First-principles data

Q: What does r2SCAN give for monoclinic Au2Pd3Zn2 (C2/m)?
A: The palladium 4d occupation number per atom is 9.5, the occupied Pd 4d band center relative to the Fermi level is -2.66 eV, the gold 5d occupation number per atom is 9.8, the occupied Au 5d band center relative to the Fermi level is -4.67 eV, the zinc 3d occupation number per atom is 10 and the occupied Zn 3d band center relative to the Fermi level is -7.47 eV.

Task: estimate the r2SCAN result for Y2PdPt3Si4 (P-4m2).
Answer: yttrium 4d occupation number per atom 2.1, occupied Y 4d band center relative to the Fermi level -2.86 eV, palladium 4d occupation number per atom 9.3, occupied Pd 4d band center relative to the Fermi level -4.01 eV, platinum 5d occupation number per atom 8.9 and occupied Pt 5d band center relative to the Fermi level -4.69 eV

Task: estimate the r2SCAN result for Ba10Ta10O21N9 (Pmmm).
Answer: nitrogen 2p occupation number per atom 4.3 and occupied N 2p band center relative to the Fermi level -2.83 eV

Task: estimate the r2SCAN result for rhombohedral CaIn4La2Sr (R-3m).
Answer: indium 5p occupation number per atom 2.3 and occupied In 5p band center relative to the Fermi level -1.48 eV

Task: estimate the r2SCAN result for Sc5CoAu2 (Pbam).
Answer: scandium 3d occupation number per atom 1.9, occupied Sc 3d band center relative to the Fermi level -1.61 eV, cobalt 3d occupation number per atom 8.0, occupied Co 3d band center relative to the Fermi level -1.75 eV, gold 5d occupation number per atom 9.5 and occupied Au 5d band center relative to the Fermi level -5.26 eV

Q: What does r2SCAN give for PdPtCu14 (Amm2)?
A: The palladium 4d occupation number per atom is 9.5, the occupied Pd 4d band center relative to the Fermi level is -3.20 eV, the platinum 5d occupation number per atom is 9.2, the occupied Pt 5d band center relative to the Fermi level is -3.46 eV, the copper 3d occupation number per atom is 9.8 and the occupied Cu 3d band center relative to the Fermi level is -2.85 eV.

Task: estimate the r2SCAN+rVV10 result for monoclinic CePb3Se6Tl2 (C2/m).
Answer: thallium 6s occupation number per atom 1.9, Tl 6s-band center vs. VBM (occupied states) -4.22 eV, thallium 6p occupation number per atom 1.1, lead 6s occupation number per atom 1.9, Pb 6s-band center vs. VBM (occupied states) -7.29 eV and lead 6p occupation number per atom 1.6

Q: What does r2SCAN give for monoclinic Ag2S6Sc2U (C2/m)?
A: The silver 4d occupation number per atom is 9.8, the Ag 4d-band center vs. VBM (occupied states) is -3.99 eV, the scandium 3d occupation number per atom is 1.6, the uranium 6d occupation number per atom is 2.4, the uranium 5f occupation number per atom is 2.9 and the U 5f-band center vs. VBM (occupied states) is -0.69 eV.

Task: estimate the r2SCAN result for SrSbO2Cl (Cmcm).
Answer: antimony 5s occupation number per atom 1.5, Sb 5s-band center vs. VBM (occupied states) -6.42 eV, antimony 5p occupation number per atom 1.6, Sb 5p-band center vs. VBM (occupied states) -3.57 eV, oxygen 2p occupation number per atom 5.1 and O 2p-band center vs. VBM (occupied states) -3.10 eV

Q: What does r2SCAN give for Sr2CuIn7 (P-4m2)?
A: The copper 3d occupation number per atom is 9.8, the occupied Cu 3d band center relative to the Fermi level is -2.65 eV, the indium 5s occupation number per atom is 1.1, the occupied In 5s band center relative to the Fermi level is -5.93 eV, the indium 5p occupation number per atom is 2.4 and the occupied In 5p band center relative to the Fermi level is -2.89 eV.

Task: estimate the r2SCAN result for monoclinic Bi4Pd5 (C2/m).
Answer: palladium 4d occupation number per atom 9.4, occupied Pd 4d band center relative to the Fermi level -2.89 eV, bismuth 6s occupation number per atom 1.8, occupied Bi 6s band center relative to the Fermi level -10.93 eV, bismuth 6p occupation number per atom 3.0 and occupied Bi 6p band center relative to the Fermi level -3.47 eV

Q: What does r2SCAN+U give for cubic CaFeO6SnSr (F-43m)?
A: The oxygen 2p occupation number per atom is 5.2 and the occupied O 2p band center relative to the Fermi level is -2.63 eV.

Task: estimate the r2SCAN result for tetragonal MnRh9Ta2 (P4/mmm).
Answer: tantalum 5d occupation number per atom 3.7, occupied Ta 5d band center relative to the Fermi level -3.30 eV, manganese 3d occupation number per atom 5.5, occupied Mn 3d band center relative to the Fermi level -2.79 eV, rhodium 4d occupation number per atom 8.2 and occupied Rh 4d band center relative to the Fermi level -2.93 eV

Task: estimate the r2SCAN+rVV10 result for monoclinic AgAsBaTe3 (P21/m).
Answer: silver 4d occupation number per atom 9.9, Ag 4d-band center vs. VBM (occupied states) -4.19 eV, barium 5p occupation number per atom 6.0, Ba 5p-band center vs. VBM (occupied states) -13.67 eV, arsenic 4s occupation number per atom 2.0 and As 4s-band center vs. VBM (occupied states) -10.69 eV

Q: What does r2SCAN give for tetragonal GaLa2P3Pd4 (P-4m2)?
A: The lanthanum 5d occupation number per atom is 2.1, the occupied La 5d band center relative to the Fermi level is -2.82 eV, the lanthanum 4f occupation number per atom is 0.2, the occupied La 4f band center relative to the Fermi level is -2.06 eV, the palladium 4d occupation number per atom is 9.2 and the occupied Pd 4d band center relative to the Fermi level is -3.72 eV.

Q: What does r2SCAN give for monoclinic AsIr2SbZr2 (Pm)?
A: The zirconium 4d occupation number per atom is 3.0, the Zr 4d-band center vs. VBM (occupied states) is -2.26 eV, the iridium 5d occupation number per atom is 8.1, the Ir 5d-band center vs. VBM (occupied states) is -2.77 eV, the antimony 5s occupation number per atom is 1.5 and the Sb 5s-band center vs. VBM (occupied states) is -10.14 eV.